Calculated properties

crystal & symmetry & system & method & remark & result \\
\hline
Cu single atom on pristine 1H-phase WSe₂ monolayer, free-standing & - & where it lands & r2SCAN+rVV10 & - & Bader charge on the Cu atom 0.22 e; μ_Cu (Hirshfeld) 0.41 μB; net magnetic moment (spin) 1 μB; nearest-neighbor Cu–Se distance 2.36 Å; nearest-neighbor Cu–W distance 2.96 Å \\
clean Cu(111) & - & surface Cu atom (bonded to 9 Cu, and to Cl of the adsorbate; 0.1 Å above the adsorbate-free surface's top heavy atom; one of 3 alike) beside intact adsorbed TaCl5, coverage 1.14 per nm² & r2SCAN on r2SCAN+rVV10 geometries & - & net Bader charge of the copper atom in the ground state 0.11 e; atoms-in-molecules (AIM) charge on Cu with the core vacancy present and its charge counted 0.62 e; range of initial-state Cu 2p3/2 core-level shifts among like atoms (max − min) 0.11 eV \\
single Cu interstitial in low-density amorphous SiO₂ & - & charge 0, mean over cells' lowest sites & r2SCAN & the glass is a bond-switching model & Bader charge on the Cu atom 0.42 e; net magnetic moment (spin) 1 μB \\
added Cu atom in a-AlN & - & charge +1, mean over cells' lowest sites & r2SCAN & a learned potential made the glass & Bader charge on the Cu atom 0.34 e; net magnetic moment (spin) 0 μB \\
tantalum heminitride & P3̄1m & migration of the copper interstitial & r2SCAN & - & Bader charge of Cu in the lowest-energy configuration -0.99 e; local magnetic moment on Cu in the most stable configuration 0.0 μB; defect-induced volume change upon relaxation, lowest-energy state 11.3 Å³; shortest Cu–Ta interatomic distance in the most stable configuration 2.35 Å; shortest Cu–N interatomic distance in the most stable configuration 2.55 Å \\
added Cu atom in a-TiO₂ & - & charge +2, mean over cells' lowest sites & r2SCAN & a learned potential made the glass & Bader charge on the Cu atom 1.24 e; net magnetic moment (spin) 1 μB \\
titanium(IV) carbide & Fm3̄m & copper atom occupying a carbon lattice site & r2SCAN & - & Bader charge on Cu -0.67 e; atomic magnetic moment of copper 0.0 μB; trace of the relaxation volume tensor 9.8 Å³; shortest Cu-Ti interatomic distance 2.37 Å; shortest Cu-C interatomic distance 3.05 Å \\
ditungsten nitride & I4₁/amd & migration of the copper interstitial & r2SCAN & - & net Bader charge of the Cu atom in the transition state -0.57 e; m_Cu at the TS 0.0 μB; relaxation volume at the saddle point 21.0 Å³; shortest Cu-W interatomic distance at the saddle point 2.10 Å; shortest Cu-N interatomic distance at the saddle point 2.55 Å \\
added Cu atom in a-GeO₂ & - & charge 0, mean over cells' lowest sites & r2SCAN & a learned potential made the glass & Bader charge on the Cu atom 1.25 e; net magnetic moment (spin) 1 μB \\
tantalum disilicide & P6₂22 & copper diffusing by the vacancy mechanism, on Ta's site, paired with a vacancy of Ta & r2SCAN & - & Bader charge of Cu in the lowest-energy configuration -0.02 e; local magnetic moment on Cu in the most stable configuration 0.0 μB; defect-induced volume change upon relaxation, lowest-energy state -5.0 Å³; shortest Cu–Si interatomic distance in the most stable configuration 2.43 Å; shortest Cu–Ta interatomic distance in the most stable configuration 2.92 Å \\
added Cu atom in a-SnO₂ & - & charge +1, mean over cells & r2SCAN & a learned potential made the glass; charge or spin leaves the guest in some cells; an electronic state is unsure & Bader charge of Cu in the initial state of the migration 1.23 e; net spin moment at the initial site of the migration path 1 μB; closest-atom distance from Cu at the starting site for migration 1.82 Å; network deformation energy of the glass in the initial configuration of the diffusion hop 2.46 eV \\
zirconium boride & P6/mmm & copper diffusing by the vacancy mechanism, on Zr's site, paired with a vacancy of Zr & r2SCAN & - & net Bader charge of the Cu atom in the transition state 0.15 e; m_Cu at the TS 0.0 μB; relaxation volume at the saddle point -0.8 Å³; shortest Cu-B interatomic distance at the saddle point 2.17 Å; shortest Cu-Zr interatomic distance at the saddle point 2.67 Å \\
TiTaN₂ & I4₁/amd & copper atom occupying a tantalum lattice site, an ordered alloy & r2SCAN & - & Bader charge on Cu 0.73 e; atomic magnetic moment of copper 0.0 μB; trace of the relaxation volume tensor 0.3 Å³; shortest Cu-N interatomic distance 2.08 Å \\
zinc telluride & F4̄3m & Cu interstitial at the (111) intrinsic stacking fault, charge +1 & r2SCAN & - & Bader charge of Cu at the lowest-energy site in the fault 0.20 e; shortest interatomic distance from Cu at its lowest-energy position in the fault 2.59 Å; QTAIM charge of Cu at a site remote from the fault 0.21 e; shortest bond length of Cu in the bulk-like region away from the fault 2.59 Å \\
gallium monophosphide & F4̄3m & Cu interstitial at the (111) intrinsic stacking fault, charge +1 & r2SCAN (VASP) & - & Bader charge of Cu at the lowest-energy site in the fault 0.2 e; d_min(Cu–P) at the minimum-energy site in the fault 2.287 Å; QTAIM charge of Cu at a site remote from the fault 0.3 e; shortest nearest-neighbour distance d(Cu–P) at a site remote from the fault 2.391 Å \\
Cu atom occupying an W site in amorphous W₂C & - & mean over sites & r2SCAN & a learned potential made the glass & Bader charge on the Cu atom 0.12 e; Bader atomic volume of Cu 11.3 Å³; on-site magnetic moment of Cu 0.0 μB; separation of the copper atom from its closest neighbor 2.10 Å \\
Cu on Ru's site in amorphous Ru37Ta37N26 & - & mean over sites & r2SCAN & a learned potential made the glass & Bader charge on the Cu atom -0.18 e; Bader atomic volume of Cu 12.8 Å³; on-site magnetic moment of Cu 0.0 μB; separation of the copper atom from its closest neighbor 2.23 Å \\
wolfram & Pm3̄n & substitutional copper, the lowest of the inequivalent sites & r2SCAN & - & Bader charge on Cu -0.46 e; atomic magnetic moment of copper 0.0 μB; trace of the relaxation volume tensor -5.1 Å³; shortest Cu-W interatomic distance 2.79 Å \\
interstitial Cu in amorphous SiOCN containing 11% H & - & charge 0, mean over cells' lowest sites & r2SCAN & the glass is a bond-switching model & Bader charge on the Cu atom 0.26 e; net magnetic moment (spin) 1 μB \\
Rh & Fm-3m & Cu on Rh's site at the top of the slip by 1/6[11-2] on (111) & r2SCAN & - & net atomic charge of Cu from Bader analysis, site nearest the fault plane 0.23 e; d_min(Cu–X) at the site nearest the fault plane, X = any neighboring atom 2.627 Å; QTAIM charge of Cu at a site remote from the fault 0.24 e; shortest bond length of Cu in the bulk-like region away from the fault 2.679 Å; relaxation volume Ω_rel in the bulk-like region distant from the fault -1.6 Å³ \\
added Cu atom in a-Ta₃₉Al₁₄N₄₇ & - & relaxed from the largest voids, mean over sites & r2SCAN & a learned potential made the glass & Bader effective charge of Cu at its stable site, positive for electron loss 0.05 e; volume of the Bader basin of Cu at its resting site 12.9 Å³; local moment on the Cu atom at its resting site 0.0 μB; nearest-neighbour distance from Cu at its equilibrium position 2.02 Å \\
added Cu atom in a-SrTiO₃ & - & charge +2, mean over cells & r2SCAN & a learned potential made the glass & Bader charge on the copper (Cu) atom at the migration transition state 0.96 e; total magnetisation at the diffusion saddle point 1 μB; nearest-neighbor distance of Cu at the transition state of migration 1.77 Å; host strain energy at the saddle point of the hop 3.29 eV \\
niobium(III) nitride & P6̄m2 & copper atom occupying a nitrogen lattice site & r2SCAN & - & Bader charge on Cu -0.78 e; atomic magnetic moment of copper 0.21 μB; trace of the relaxation volume tensor 10.2 Å³; shortest Cu-Nb interatomic distance 2.33 Å; shortest Cu-N interatomic distance 2.91 Å \\
an extra Cu atom in amorphous Ti42Si8N50 & - & relaxed from the largest voids, mean over sites & r2SCAN & a learned potential made the glass & Bader effective charge of Cu at its stable site, positive for electron loss 0.26 e; volume of the Bader basin of Cu at its resting site 13.7 Å³; local moment on the Cu atom at its resting site 0.0 μB; nearest-neighbour distance from Cu at its equilibrium position 1.95 Å \\
an extra Cu atom in borosilicate glass with four B to 15 Si & - & charge 0, mean over cells' lowest sites & r2SCAN & the glass is a bond-switching model & Bader charge on the Cu atom 0.18 e; net magnetic moment (spin) 1 μB \\
tungsten hemicarbide & P3̄1m & migration of the copper interstitial & r2SCAN & - & Bader charge of Cu in the lowest-energy configuration -0.28 e; local magnetic moment on Cu in the most stable configuration 0.0 μB; defect-induced volume change upon relaxation, lowest-energy state 10.0 Å³; shortest Cu–C interatomic distance in the most stable configuration 2.22 Å; shortest Cu–W interatomic distance in the most stable configuration 2.42 Å \\
single copper adatom on a suspended pristine graphene membrane & - & where it lands & r2SCAN+rVV10 & - & Bader charge on the Cu atom 0.10 e; μ_Cu (Hirshfeld) 0.79 μB; net magnetic moment (spin) 1 μB; nearest-neighbor Cu–C distance 2.16 Å \\
platinum & Fm3̄m & copper on a platinum site at a coherent twin boundary (CTB) on (111) & r2SCAN & - & net atomic charge of Cu from Bader analysis, site nearest the fault plane 0.48 e; d_min(Cu–X) at the site nearest the fault plane, X = any neighboring atom 2.752 Å; QTAIM charge of Cu at a site remote from the fault 0.48 e; shortest bond length of Cu in the bulk-like region away from the fault 2.74 Å; relaxation volume Ω_rel in the bulk-like region distant from the fault -3.3 Å³ \\
ZnO & P63mc & Cu on Zn's site at the inversion domain boundary of the type IDB* on (10-10), charge -1 & r2SCAN & the charge may not stay on the guest & net atomic charge of Cu from Bader analysis, site nearest the fault plane 0.68 e; d_min(Cu–X) at the site nearest the fault plane, X = any neighboring atom 1.874 Å; QTAIM charge of Cu at a site remote from the fault 0.87 e; shortest bond length of Cu in the bulk-like region away from the fault 1.993 Å \\
niobium(IV) carbide & Fm3̄m & copper interstitial defect & r2SCAN & - & Bader charge on Cu 0.21 e; atomic magnetic moment of copper 0.0 μB; trace of the relaxation volume tensor 15.4 Å³; shortest Cu-C interatomic distance 1.97 Å; shortest Cu-Nb interatomic distance 2.29 Å \\
Cu/1H-NbS₂ monolayer with one upper-face S monovacancy (one Cu atom, no substrate) & - & where it lands from above & rev-vdW-DF2 & - & Bader charge on the Cu atom -0.09 e; μ_Cu (Hirshfeld) 0.00 μB; net magnetic moment (spin) 0 μB; nearest-neighbor Cu–Nb distance 2.69 Å \\
Cu atom occupying an W site in amorphous W₅₀Si₂₀N₃₀ & - & mean over sites & r2SCAN & a learned potential made the glass & Bader charge on the Cu atom 0.24 e; Bader atomic volume of Cu 11.8 Å³; on-site magnetic moment of Cu 0.0 μB; separation of the copper atom from its closest neighbor 1.97 Å \\